Calculated properties

Q: What does r²SCAN on r²SCAN+rVV10 geometries give for a surface Al atom (bonded to F and 3 N, and to N of the adsorbate; 1.2 Å below the adsorbate-free surface's top heavy atom) beside intact adsorbed Hf(NMe2)4 on AlN(10-10), with one F on each top Al and one H on each top N (coverage 1.08 per nm²)?
A: The atoms-in-molecules (AIM) charge on Al in the ground state is 2.44 e and the Bader charge on core-ionised Al, counting the hole's positive charge is 2.66 e.

Q: What does r²SCAN on r²SCAN+rVV10 geometries give for a surface Al atom (bonded to 3 O, and to F of the adsorbate; 1.7 Å below the adsorbate-free surface's top heavy atom) beside reacted HF (split into F (on Al) and H2O (with OH from the slab, with no bond to the surface)) on hydroxylated α-Al₂O₃(0001) substrate with 5.1 × 10¹⁴ terminal and 5.1 × 10¹⁴ bridging OH groups per cm² (coverage 0.73 per nm²) (remark: other products may be lower)?
A: The atoms-in-molecules (AIM) charge on Al in the ground state is 2.49 e and the Bader charge on core-ionised Al, counting the hole's positive charge is 3.00 e.